Simulation summary

Al2GaAsSb2 in #156, Zn_Al center (site 1 of 4), substitution level 1/16; SCAN+rVV10 (remark: doubtful: it includes the strain energy of another functional's geometry); ΔE_sub 0.83 eV
PdBe12 in #139, Ag_Pd center, substitution level 1/4; HSE06 hybrid DFT; ΔE_sub 2.65 eV
GaPt7Ca2Si3 in #119, Hf_Ca center, substitution level 1/4; HSE06 hybrid DFT; ΔE_sub 0.39 eV
MAX-phase GaMo2C, substitutional vanadium impurity at the Mo site, substitution level 1/16; r²SCAN+SOC; ΔE_sub -0.99 eV
YBaBSe4 in #11, La_Ba center, substitution level 1/8; DFT-LDA (remark: doubtful: it includes the strain energy of another functional's geometry); ΔE_sub 1.00 eV
LuCa4B3O10 in #8, Ge_B center (site 2 of 2), substitution level 1/6; HSE06 hybrid DFT; ΔE_sub 5.21 eV
gray tin (elemental tin), C_Sn center, substitution level 1/32; vdW-DF3-opt1 (remark: doubtful: it includes the strain energy of another functional's geometry); ΔE_sub 2.87 eV
Al5InN5As in #156, Sn_In center, substitution level 1/4; PET-MAD-S 1.6 (machine-learned potential); ΔE_sub 1.41 eV
HfTaNb in P3m1, Ti substituting for Nb, 1 in 9; MS1 (remark: doubtful: it includes the strain energy of another functional's geometry); ΔE_sub 0.15 eV
awaruite (FeNi3), Ga_Fe center, substitution level 1/8; r²SCAN+rVV10; ΔE_sub -0.60 eV
MoTe2, Nb substituting for Mo in a sheet, 1 in 12; MS-B86bl (remark: doubtful: it includes the strain energy of another functional's geometry); ΔE_sub -0.46 eV
SnAg2BeSe4 in #121, Zn_Be center, substitution level 1/4; r2SCAN meta-GGA; ΔE_sub 0.05 eV